Calculated properties

r2SCAN gives LaCeAg2O2Se2 [P4mm] a density of states effective mass for electrons of 0.31 m0, an effective DOS Nc (T = 300 K) of 4.2e+18 cm⁻³, a ΔE to next CB (same spin) of 0.55 eV, a hole DOS mass mdh of 20 m0, an effective density of states for holes at T = 300 K of 2.2e+21 cm⁻³ and an energy separation to the next valence band of the same spin of 1.49 eV.
r²SCAN+rVV10 gives hexagonal KAs₄O₆Cl [P6/mmm] a density of states effective mass for electrons of 1.9 m0, an effective DOS Nc (T = 300 K) of 6.7e+19 cm⁻³, an energy of the next conduction band above the lowest one of 1.14 eV, an effective mass (holes) of 1.6 m0, a hole DOS mass mdh of 5.7 m0 and an effective density of states for holes at T = 300 K of 3.4e+20 cm⁻³.
r²SCAN+rVV10 predicts that monoclinic TiSmCsS₄ [P2₁/m] has a density of states effective mass for electrons of 4.1 m0, an effective DOS Nc (T = 300 K) of 2.1e+20 cm⁻³, an energy of the next conduction band above the lowest one of 0.05 eV, an effective mass (holes) of 1.4 m0, a hole DOS mass mdh of 3.2 m0 and an effective density of states for holes at T = 300 K of 1.5e+20 cm⁻³.
r²SCAN+rVV10 predicts that orthorhombic HgCsTe [Immm] has a density of states effective mass for electrons of 1.0 m0, an effective DOS Nc (T = 300 K) of 2.5e+19 cm⁻³, an energy of the next conduction band above the lowest one of 0.88 eV, an effective mass (holes) of 0.38 m0, a hole DOS mass mdh of 1.6 m0 and an effective density of states for holes at T = 300 K of 4.9e+19 cm⁻³.